DFT results

Calculations on a C atom (in a molecule with no bond to the surface; bonded to 3 H and C) of intact adsorbed EtCOOH on silanol-terminated SiO2 (α-cristobalite, (101) face) with 4.9 single ≡Si–OH sites per nm² (adsorption density 0.61 nm⁻²) with HSE06 ΔSCF on r2SCAN+rVV10 geometries (remark: not checked against measurements) yield a core-level C 1s binding-energy shift (relative to C bonded to 3 H and C in gaseous EtCOOH) of -0.31 eV.

Calculations on a C atom (bonded to N and 3 C) of intact adsorbed tBuNH2 on Ru(0001)-p(2×2)-O (θ = 1/4, hcp sites) (adsorption density 0.99 nm⁻²) with r2SCAN ΔSCF on r2SCAN+rVV10 geometries (remark: not checked against measurements; the hole is probably overscreened in this small cell) yield a core-level C 1s binding-energy shift (relative to C bonded to N and 3 C in gaseous tBuNH2, after adding the adsorbate-free surface's work function) of -0.24 eV and a final-state (screening) part of the C 1s shift (relative to C bonded to N and 3 C in gaseous tBuNH2, after adding the adsorbate-free surface's work function) of -1.86 eV.